- Ti2N2O (space group Cmc21): DFT-PBE (remark: doubtful: the k-points may have missed a band edge, or a crossing of bands) CBM effective mass 0.94 m_0
- CuO6Pb2Te (space group I4/m), (001) plane strained biaxially by +2%: DFT-PBEsol largest local magnetic moment (spin contribution) 0.596 Bohr magnetons, energy relative to the unstrained structure 5.432 meV per atom, average in-plane stress (tensile positive) 3.145 GPa
- Hf2TaC3 (space group P-3m1): DFT-PBEsol formation energy per atom -0.9 eV per atom
- GeMg4N8Si2Sn (space group P1), uniaxial [001] strain of -1%: HSE06+D3(BJ) calculated direct gap Eg,dir 4.245 eV
- AgCs2F12V3 (space group R-3m): PBE+U largest local magnetic moment (spin contribution) 1.900 Bohr magnetons
- TaNb3N4 (space group Pmm2): HSE06@PBE calculated band gap 1.0 eV
- Ga3Sc2AlPN5 (space group P3), +1.5% biaxial strain in the (11-20) plane: DFT-PBEsol hole conductivity effective mass (directional harmonic mean) 0.504 m_0, energy relative to the unstrained structure 4.658 meV per atom, average in-plane stress (tensile positive) 3.831 GPa
- TiSn3S4Se4 (space group P3m1): PET-OMAD-S+D3(BJ) (machine-learned potential) volume 22 Å3/atom